intermetallic Ti2Ag (#139); PBE; volume: 17.3 Å³ per atom
ordered Ge0.875Si0.125 (#146), neutral germanium vacancy (site 2 of 3), cell size N_atoms = 32; PBEsol; mean outward shift of the defect site's first shell of neighbours: -0.488 Å; largest shift of a host atom: 1.181 Å
tantala(010) surface (#59), 19.5 Å thick; HSE06@PBE; electron affinity: 4.02 eV; vs measured: Ta2O5 (phase not stated): electron affinity 3.3 eV
Hf2ZrS4Se2 (C2/m), sheet, 2 layers; r²SCAN (remark: doubtful); electron effective mass: 0.48 electron masses
gallium aluminum oxide GaAlO3 (#155), neutral fluorine in an interstitial position, relative to the pure elements, supercell of 40 atoms; LAK (remark: doubtful: it includes the strain energy of another functional's geometry); formation energy: 3.03 eV
ordered HgSe0.75S0.25 (#215); PBEsol; energy of mixing from HgS and HgSe in the F-43m structure: 3.494 meV/atom
yttrium lutetium nitride YLuN2 (#123), (110)-oriented surface, 9.5 Å thick; HSE06; ionization energy: 3.71 eV
Ge1 Mo1 Si1(100) surface (#107), 6.6 Å thick; LDA (remark: doubtful: it includes the strain energy of another functional's geometry); surface energy: 2.62 J/m²
gallium aluminum antimonide GaAl2Sb3 (#156), (11-20)-oriented surface, 8.7 Å thick; PBEsol; mean distance to the nearest neighbour: 2.652 Å; distance between the film's outermost nuclei: 7.164 Å; shortest distance between two atoms: 2.630 Å
BaTiTe3 (P63/mmc); PBE; calculated band gap: 0.00 eV
Mo1 S1 Se3 Ta1 (#156), neutral sulfur antisite on the selenium site (site 1 of 3), relative to the pure elements, supercell of 24 atoms; PBE+D3(BJ); formation energy: -0.65 eV
SrNi2Ge2 (I4/mmm), (100) surface, 4.2 Å film; PBE; work function: 3.64 eV